1. AlGa$_2$N$_3$ in Cm, neutral vacant N site (VN) (site 3 of 6), calculated in a cell of 36 atoms: r²SCAN+D4 net spin magnetic moment per cell 1 μ_B, largest single-site spin moment (m$_{max}$) 0.069 μ_B
2. HfMgSi$_2$O$_7$ in C2, Ga on the Si site (GaSi), 1/6 substitution: PBE net spin magnetic moment per cell 1 μ_B, largest single-site spin moment (m$_{max}$) 0.123 μ_B
3. Li$_4$PH in C2/c, neutral vacant Li site (VLi), calculated in a cell of 24 atoms: LDA (remark: doubtful) net spin magnetic moment per cell 0.496 μ_B, largest single-site spin moment (m$_{max}$) 0.091 μ_B
4. SbAsO$_4$, Cl on the O site (ClO) (site 3 of 3) in a sheet, 1/16 substitution: PBEsol net spin magnetic moment per cell 1 μ_B, largest single-site spin moment (m$_{max}$) 0.234 μ_B
5. tetragonal HfO$_2$, neutral vacant Hf site (VHf), calculated in a cell of 24 atoms: PBEsol (remark: doubtful) net spin magnetic moment per cell 4 μ_B
6. GaAl2Sb3 in P3m1, neutral Sb vacancy (next to 3 Al and 1 Ga), 24-atom cell: PBE (remark: doubtful) net spin magnetic moment per cell 0.195 μ_B, largest single-site spin moment (m$_{max}$) 0.011 μ_B
7. ordered Ga$_{0.5}$Al$_{0.5}$As in P1, neutral vacant Ga site (VGa) (site 3 of 3), calculated in a cell of 36 atoms: HSEsol (remark: doubtful) net spin magnetic moment per cell 0.000 μ_B, largest single-site spin moment (m$_{max}$) 0.000 μ_B
8. anatase-type SnO$_2$ in I4$_1$/amd, N on the O site (NO), 1/20 substitution: PBE+D3(BJ) net spin magnetic moment per cell 0.999 μ_B, largest single-site spin moment (m$_{max}$) 0.584 μ_B